{"formula": "Tl₂SiS₃", "sg": "P1̄", "xc": "r2SCAN+rVV10", "B_0 [GPa]": 22}